PBEsol+DMFT run on CrAlCa2F10 [P-1], at 6 GPa finished: largest paramagnetic-state d-shell local moment at long times = 2.932 Bohr magnetons, largest instantaneous d-electron local moment = 3.014 Bohr magnetons
DFT (r2SCAN) run on SnCd4Se5 [I4/mmm], +1.5% uniaxial deformation along [110] finished: mean transverse strain ε_trans = -0.384 %
optPBE-vdW run on Ni2CoGe4 [C2/m], keeping the CoPt2Ge4 lattice finished: calculated band gap = 0.0 eV
AK13 run on cyclohexasulfur (S) finished: calculated smallest valence-to-conduction band gap at the same k-point = 3.259 eV
DFT (r2SCAN) run on Al2In6O [Fm-3m], keeping the Sc6Al2O lattice finished: v_L (polycrystal) = 4.172 km s⁻¹, transverse sound velocity v_t of the polycrystalline aggregate = 1.555 km s⁻¹, elastic-constant Debye temperature T_D = 196.2 K
PBEsol+DMFT run on SnCuCoSc [F-43m] finished: calculated band gap = 0.0 eV
r2SCAN+SOC run on TaSiGe [P3112], -2.4% uniaxial strain along [0001] finished: V/N = 15 Å3/atom
DFT (PBEsol) run on ordered Cu2Zn0.5Cd0.5SiS2Se2 [P1], uniaxial strain ∥ [010]: +1%, transverse dimensions constant finished: harmonic average of the effective mass of holes over crystal directions = 0.342 m_e, energy relative to the unstrained structure = 0.689 meV per atom, applied uniaxial stress (σ > 0 for tension) = 1.234 GPa
DFT (r2SCAN) run on Ni2CoNb3Si3 [P3m1], ε_biax = +1% in the (0001) plane finished: energy relative to the unstrained structure = 2.340 meV per atom, mean in-plane stress σ_∥ (positive = tensile) = 2.670 GPa
DFT-LDA run on PdTaTe4 [Cm] finished: DOS within ~0.2 eV of E_F = 0.559 states/eV per atom
MACE-MPA-0 (machine-learned potential) run on CoPt5Zn4 [P4/mmm] (remark: without LO-TO splitting) finished: ω_max(Γ) = 210 cm-1
DFT (r2SCAN) run on Au2MnCa [Fm-3m] finished: V/N = 20 Å3/atom
rev-vdW-DF2 run on TaZr3Se8 [C2/m] finished: DOS within ~0.4 eV of E_F = 0.333 states/eV per atom
GLLB-SC run on monoclinic benzene (C6H6) finished: calculated band gap = 6.6 eV
PBE0 run on HgK2SiTe4 [I-42m], +0.75% uniaxial deformation along [001] finished: calculated smallest valence-to-conduction band gap at the same k-point = 2.359 eV, energy relative to the unstrained structure = 0.205 meV per atom, applied uniaxial stress (σ > 0 for tension) = 0.382 GPa
DFT (PBEsol) run on Ni5Sc4Y [P4/mmm], keeping the YSc4Ir5 lattice (remark: doubtful) finished: DOS within ~0.2 eV of E_F = 0.741 states/eV per atom